Calculated properties

The etch step (*N)2(*NH)SiH + HF(g) + H2O(g) → (*N)(*NH)SiHF + *NH + H2O(g) (HF breaking the Si-N back bond (to *N), with H2O as the proton's relay) on β-Si3N4(0001) with 6.0 NH and 6.0 Si-H per nm² (simulation cell of 1.50 nm²) was studied in r²SCAN+rVV10, where its change in zero-point energy from the adsorbed reactant to the transition state equals 0.01 eV, its ZPE correction to E_TS (referenced to the separated reactants) equals 0.20 eV, its ZPE correction to the coadsorption energy of both molecules before reaction equals 0.19 eV and its ΔE_ZPE (separated reactants → separated products) equals 0.12 eV. The etch step (*O)2GeF2 + HF(g) + H2O(g) → (*O)GeF3 + *OH + H2O(g) (HF breaking the Ge-O back bond, with H2O as the proton's relay; once the site has reacted with 1 HF; Ge in place of the reacting Si atom) on hydroxylated α-cristobalite SiO2(101) (4.9 OH/nm², single silanols) (simulation cell of 1.63 nm²) was studied in r²SCAN+rVV10 (remark: the saddle may be that of another motion), where its change in zero-point energy from the adsorbed reactant to the transition state equals 0.02 eV and its ZPE correction to E_TS (referenced to the separated reactants) equals 0.20 eV. The reaction Ga(CH3)2* → GaCH3* + CH3* (decomposition of an adsorbed fragment; the group's CH3 moves to a surface Ge atom that is three or more bonds from its site, and its Ga atom bonds to a surface Ge atom that is two bonds from its site) at the two atoms of one dimer (Ge-Ga(CH3)2 and Ge-CH3) on otherwise clean germanium (001)-(2×1) surface (A = 2.56 nm² per surface cell) was studied in r²SCAN+rVV10, where its zero-point correction to the activation barrier equals -0.01 eV and its zero-point energy correction to the reaction energy equals 0.04 eV. The reaction ZnEt2 → ZnEt* + Et* (dissociative adsorption) on bare rutile TiO2(110) (1.15 nm² cell) was studied in r²SCAN+rVV10 (remark: sensitive to the slab's thickness), where its difference in zero-point energy between the transition state and the adsorbed state equals -0.01 eV, its zero-point correction to E_TS, with the separated reactants as the zero of energy equals -0.03 eV, its zero-point energy correction to the adsorption energy before reaction equals -0.02 eV and its ZPE(product) − ZPE(separated reactants) equals -0.01 eV. The ligand transfer Cl* + HBr → Br* + HCl, which hands Br to a top Hf atom (originally bonded to 4 O and 3 Cl) on chlorinated monoclinic HfO2(-111) surface at a Cl coverage of 9.2 nm⁻² (surface area of 1.31 nm² per cell) was studied in r²SCAN+rVV10 (remark: includes the strain of a crowded layer), where its ZPVE correction to the activation barrier from the adsorbed state equals -0.01 eV, its ZPE(TS) − ZPE(separated reactants) equals 0.02 eV and its zero-point correction to the adsorption energy before reaction equals 0.03 eV. Within r²SCAN+rVV10, the etch step (*Ge)2(*GeH)Si(OH) + HBr(g) → (*Ge)(*GeH)SiBr(OH) + *GeH (HBr breaking the Si-Ge back bond) on Si0.5Ge0.5(100) with each Si–Ge dimer capped by OH at Si and H at Ge, alternating sides along the row (Si site with initial bond lengths Si-O 1.66 Å and Si-Ge 2.39, 2.39, 2.46 Å, breaking the 2.39 Å bond, 1.22 nm² cell) (remark: one random arrangement of the alloy) is found to have a change in zero-point energy from the adsorbed reactant to the transition state of -0.01 eV, a ZPE correction to E_TS (referenced to the separated reactants) of 0.05 eV, a ZPE correction to the reactant adsorption energy of 0.06 eV and a ZPE correction to ΔE_rxn (product relative to separated reactants) of 0.06 eV. Within r²SCAN+rVV10, the ligand transfer F* + Sn(CH3)4 → CH3* + SnF(CH3)3, which hands CH3 to a top Hf atom (originally bonded to 6 F) on HfF4(100) (1.52 nm² cell) is found to have a ZPVE correction to the activation barrier from the adsorbed state of -0.02 eV, a ZPE(TS) − ZPE(separated reactants) of -0.01 eV, a zero-point correction to the adsorption energy before reaction of 0.01 eV and a ZPVE correction to ΔE_rxn (separated products relative to separated reactants) of -0.05 eV. The reaction SiH4 → SiH3* + H* (dissociative adsorption) on bare α-Al2O3(0001) (in-plane supercell area of 1.37 nm²) was studied in r²SCAN+rVV10 (remark: other bonds change too), where its ZPE(TS) − ZPE(adsorbed reactants) equals 0.01 eV, its ΔZPE‡ relative to the separated reactants equals 0.08 eV and its ZPVE correction to the reaction energy from separated reactants to the product equals 0.03 eV. The ligand transfer O* + PCl3 → O-PCl2* + Cl*, which hands Cl to a top Zr atom (originally bonded to 6 O) on clean (-111) facet of m-ZrO2 (surface area of 1.33 nm² per cell) was studied in r²SCAN+rVV10 (remark: other bonds change too; the saddle may be that of another motion), where its zero-point correction to the activation barrier (from an intermediate) equals -0.03 eV and its ZPE(TS) − ZPE(separated reactants) equals 0.00 eV. The etch step SOCl2(g) → Cl (on 1 Ga) + SOCl (on 1 As) (SOCl2 breaking its S-Cl bond) on bare GaAs(110) (1.35 nm² cell) was studied in r²SCAN+rVV10, where its change in zero-point energy from the adsorbed reactant to the transition state equals -0.01 eV, its ZPE correction to E_TS (referenced to the separated reactants) equals 0.00 eV, its ZPE correction to the reactant adsorption energy equals 0.01 eV and its ZPE correction to ΔE_rxn (product relative to separated reactants) equals 0.01 eV. Within r²SCAN+rVV10, the ligand transfer F* + SiCl4 → Cl* + SiFCl3, which hands Cl to the added Zr atom (originally bonded to 6 F; already with 1 Cl in place of as many F) on β-ZrF4(100) with one extra ZrF4 unit (surface area of 1.54 nm² per cell) is found to have a ZPVE correction to the activation barrier from the adsorbed state of 0.00 eV, a ZPE(TS) − ZPE(separated reactants) of 0.03 eV, a zero-point correction to the adsorption energy before reaction of 0.02 eV and a ZPVE correction to ΔE_rxn (separated products relative to separated reactants) of 0.02 eV. The etch step (*Si)3Si(OH) + HBr(g) → (*Si)3SiBr + H2O(g) (HBr replacing OH) on (111)-oriented Si with 100% of its top-layer atoms carrying one OH apiece (simulation cell of 1.15 nm²) was studied in r²SCAN+rVV10 (remark: the saddle covers only a later part of the step), where its change in zero-point energy from the adsorbed reactant to the transition state equals 0.05 eV. Within r²SCAN+rVV10, the reaction SiH2Cl2(g) → SiH2Cl* + Cl* (dissociative adsorption; SiH2Cl goes to the Ga atom and Cl to the N atom) at two top atoms that face each other across a trough (bare Ga and bare N) on bare GaN(10-10) surface (A = 1.32 nm² per surface cell) is found to have a difference in zero-point energy between the transition state and the adsorbed state of -0.07 eV, a zero-point correction to E_TS, with the separated reactants as the zero of energy of -0.05 eV, a zero-point energy correction to the adsorption energy before reaction of 0.02 eV and a ZPE(product) − ZPE(separated reactants) of -0.01 eV. The reaction H(g) + SiH2Cl* → SiH2* + HCl(g) (abstraction by a radical) at a surface C atom on otherwise H-covered diamond(001)-2×1 (a neighbouring C bears H, 1.01 nm² cell) was studied in r²SCAN+rVV10, where its difference in zero-point energy between the transition state and the adsorbed state equals 0.01 eV, its zero-point correction to E_TS, with the separated reactants as the zero of energy equals 0.03 eV, its zero-point energy correction to the adsorption energy before reaction equals 0.03 eV and its ZPE(separated products) − ZPE(separated reactants) equals 0.08 eV. Within r²SCAN+rVV10, the reaction PH2C(CH3)3(g) → PHC(CH3)3* + H* (dissociative adsorption; PHC(CH3)3 goes to the In atom and H to the As atom) at two bonded surface atoms (bare In and bare As) on bare InAs(110) surface (A = 1.57 nm² per surface cell) is found to have a difference in zero-point energy between the transition state and the adsorbed state of -0.12 eV, a zero-point correction to E_TS, with the separated reactants as the zero of energy of -0.10 eV, a zero-point energy correction to the adsorption energy before reaction of 0.02 eV and a ZPE(product) − ZPE(separated reactants) of -0.03 eV. The ligand transfer F* + SiCl4 → Cl* + SiFCl3, which hands Cl to the added Zn atom (originally bonded to 5 F) on ZnF2(110) with one added ZnF2 unit (surface area of 1.65 nm² per cell) was studied in r²SCAN+rVV10, where its ZPVE correction to the activation barrier from the adsorbed state equals 0.00 eV, its ZPE(TS) − ZPE(separated reactants) equals 0.01 eV and its zero-point correction to the adsorption energy before reaction equals 0.02 eV. Within r²SCAN+rVV10, the ligand transfer F* + SiCl(CH3)3 → Cl* + SiF(CH3)3, which hands Cl to a top Ga atom (originally bonded to 3 F and 2 O) on fluorinated β-Ga2O3(010), with 11.6 F per nm² (1.37 nm² cell) (remark: the surface is metastable, as it has a lower form) is found to have a ZPVE correction to the activation barrier from the adsorbed state of -0.01 eV, a ZPE(TS) − ZPE(separated reactants) of -0.01 eV, a zero-point correction to the adsorption energy before reaction of 0 eV and a ZPVE correction to ΔE_rxn (separated products relative to separated reactants) of 0.02 eV. Within r²SCAN+rVV10, the reaction C(CH3)3* → H* + CH2C(CH3)2(g) (β-hydride elimination; the group's β H atom goes to a surface P atom that is bonded to its site) at the two atoms of one dimer (In-C(CH3)3 and bare P) on InP (001) (2x4 mixed-dimer reconstruction, otherwise clean) (A = 2.77 nm² per surface cell) is found to have a zero-point correction to the activation barrier of -0.17 eV and a zero-point correction to ΔE_rxn, to the separated products of -0.12 eV. The reaction N-AlMe(OiPr)* + NH2 → N-Al(NH2)(OiPr)* + Me (ligand's substitution by a radical; following N-H* + AlMe2(OiPr) → N-AlMe(OiPr)* + CH4; the grafted Al is bonded to one N and one NH2 of the surface) on AlN(10-10), with one NH2 on each top Al and one H on each top N (0.93 nm² cell) was studied in r²SCAN+rVV10, where its difference in zero-point energy between the transition state and the adsorbed state equals 0.03 eV, its zero-point correction to E_TS, with the separated reactants as the zero of energy equals 0.12 eV, its zero-point energy correction to the adsorption energy before reaction equals 0.09 eV and its ZPE(separated products) − ZPE(separated reactants) equals 0.03 eV. Within r²SCAN+rVV10, the reaction WCl5 → WCl4* + Cl* (dissociative adsorption) on clean Pd(111) (A = 1.05 nm² per surface cell) (remark: its electronic state is in doubt; r2SCAN+rVV10's magnetism here may be an artefact) is found to have a difference in zero-point energy between the transition state and the adsorbed state of -0.01 eV, a zero-point correction to E_TS, with the separated reactants as the zero of energy of 0.00 eV, a zero-point energy correction to the adsorption energy before reaction of 0.01 eV and a ZPE(product) − ZPE(separated reactants) of 0.00 eV. The reaction CoCp(CO)2 → Co(C5H5)(CO)* + CO* (dissociative adsorption) on clean Pt(111) (A = 1.07 nm² per surface cell) was studied in r²SCAN+rVV10 (remark: a structure isn't fully relaxed; its electronic state is in doubt), where its difference in zero-point energy between the transition state and the adsorbed state equals -0.02 eV, its zero-point correction to E_TS, with the separated reactants as the zero of energy equals -0.02 eV and its ZPE(product) − ZPE(separated reactants) equals -0.01 eV.